1. monoclinic Co2PdPbO4 (#10), +1.5% uniaxial strain along [010], other dimensions held: PBEsol (remark: doubtful) mean density of states in a window of roughly ±0.2 eV centred on EF 0.317 states/eV per atom